Crystal	Space group	Functional	Result
La₆Sn₃N₂	I4/mmm, no. 139	r2SCAN meta-GGA	mean Bader charge (La) 1.54 e; mean Bader charge (Sn) -1.90 e; mean Bader charge (N) -1.77 e
CsRbGeO₃	C2/m, no. 12	r2SCAN shifted to the HSE06 gap	refractive index at long wavelengths 1.67; electronic permittivity 2.78; refractive index at 589 nm 1.69; birefringence at long wavelengths 0.057; birefringence at 589 nm 0.061; Abbe number 47